Simulation summary

Na$_3$Np$_2$TcN$_6$ in C2/m / r2SCAN / separation of the two highest valence bands in the VBM spin channel 0.32 eV
CuCr$_4$Se$_8$ in F$\bar{4}$3m / r2SCAN / bulk modulus B$_0$ 58 GPa
Lu$_5$Rh$_3$ in P6$_3$/mcm / r2SCAN / lutetium 5d density of states at the Fermi energy per eV per lutetium atom 0.62 / lutetium 4f density of states at the Fermi energy per eV per lutetium atom 0.003 / rhodium 4d density of states at the Fermi energy per eV per rhodium atom 0.26
C$_5$H$_5$ClCuN$_2$O$_3$ in C2/c / r2SCAN+rVV10 / paramagnetic Curie temperature θ$_p$ -5.0 K